Calculated properties

[r2SCAN on HSE06 geometries] elemental silicon, Sn–Co complex (Sn(Si)–Co(i)), charge +1, spin 1, about C2v symmetry, nucleus: Co with 9 Si at 2.40 to 2.77 Å and 1 Sn at 2.85 Å, part of the defect and with the most spin: integrated spin magnetization in the atom's Voronoi volume = 1.643 electrons
[r2SCAN on HSE06 geometries] baddeleyite-type hafnium(IV) oxide, In–La complex (In(Hf)–La(Hf)), charge -1, spin 1/2, about C1 symmetry, nucleus: Hf with 7 O at 2.05 to 2.21 Å, 2.18 Å from the atom with the most spin (remark: this charge is never the stable one): integrated spin magnetization in the atom's Voronoi volume = -0.006 electrons
[PBEsol on HSE06 geometries] β-trisilicon tetranitride, Ge–P complex (Ge(Si)–P(Si)), charge 0, spin 1/2, about C1 symmetry, nucleus: P with 4 N at 1.57 to 1.67 Å, part of the defect, 3.07 Å from the atom with the most spin (remark: this charge is never the stable one): integrated spin magnetization in the atom's Voronoi volume = 0.053 electrons
[DD-PBE0 on HSE06 geometries] zinc-blende Si0.5Ge0.5, B–F complex (B(Ge)–F(i)), an ordered alloy, charge -1, spin 1/2, about Cs symmetry, nucleus: Si with 4 Ge at 2.39 to 2.40 Å, 5.51 Å from the atom with the most spin (remark: this charge is never the stable one; probably depends on the cell's size): integrated spin magnetization in the atom's Voronoi volume = 0.031 electrons
[DD-PBE0 on HSE06 geometries] zinc-blende InP in F-43m, N on P's site next to a vacancy of In, charge -2, spin 1/2, about Cs symmetry, nucleus: In with 4 P at 2.55 to 2.58 Å, 2.56 Å from the atom with the most spin, mean of 2 alike: integrated spin magnetization in the atom's Voronoi volume = 0.006 electrons
[r2SCAN on HSE06 geometries] germanium, Al–N complex (Al(Ge)–N(Ge)), at the measured lattice, charge -1, spin 1/2, about Cs symmetry, nucleus: Ge with 4 Ge at 2.45 Å, 4.05 Å from the atom with the most spin, mean of 2 alike (remark: this charge is never the stable one): integrated spin magnetization in the atom's Voronoi volume = 0.035 electrons
[PBEsol on HSE06 geometries] 4H-SiC in P63mc, B on Si's site next to interstitial F, 4H polytype, charge -1, spin 1/2, on the quasi-cubic site of Si, about C1 symmetry, nucleus: Si with 4 C at 1.80 to 1.91 Å, 1.8 Å from the atom with the most spin (remark: this charge is never the stable one): integrated spin magnetization in the atom's Voronoi volume = 0.050 electrons
[r2SCAN on HSE06 geometries] ordered Hf0.5Zr0.5O2 in Pc, La–Y complex (La(Zr)–Y(Zr)), polar orthorhombic phase, Hf and Zr in alternate (001) planes, charge -1, spin 1/2, about C1 symmetry, nucleus: Hf with 7 O at 2.03 to 2.29 Å, 4.04 Å from the atom with the most spin (remark: this charge is never the stable one): integrated spin magnetization in the atom's Voronoi volume = 0.007 electrons
[HSE06 hybrid DFT] gallium monoarsenide, Ga–Ga complex (Ga(As)–Ga(As)), charge -1, spin 1/2, about C1 symmetry, nucleus: Ga with 4 Ga at 2.39 to 2.55 Å, part of the defect and with the most spin (remark: sensitive to the k-mesh): integrated spin magnetization in the atom's Voronoi volume = 0.236 electrons, PAW-sphere s spin population of the atom = -0.001 electrons, p-orbital spin population in the atom's PAW sphere = 0.195 electrons, d-orbital spin population in the atom's PAW sphere = 0.010 electrons
[DD-PBE0 on HSE06 geometries] baddeleyite (zirconium(IV) oxide), Cl–La complex (Cl(O)–La(Zr)), charge +1, spin 1/2, on the O site with 3 Zr at a mean 2.09 Å, about C1 symmetry, nucleus: La with 6 O at 2.25 to 2.46 Å and 1 Cl at 2.84 Å, part of the defect, 3.75 Å from the atom with the most spin (remark: this charge is never the stable one): integrated spin magnetization in the atom's Voronoi volume = 0.000 electrons
[PBEsol on HSE06 geometries] A-type lanthanum sesquioxide, substitutional Cr impurity at the La site (Cr(La)), charge -1, spin 2, about C1 symmetry, nucleus: La with 7 O at 2.34 to 2.80 Å, 4.03 Å from the atom with the most spin: integrated spin magnetization in the atom's Voronoi volume = 0.009 electrons
[r2SCAN on HSE06 geometries] gallium monophosphide, Te–H complex (Te(P)–H(i)), charge +1, spin 1/2, about Cs symmetry, nucleus: P with 4 Ga at 2.36 to 2.37 Å, 2.36 Å from the atom with the most spin, mean of 2 alike (remark: this charge is never the stable one): integrated spin magnetization in the atom's Voronoi volume = 0.039 electrons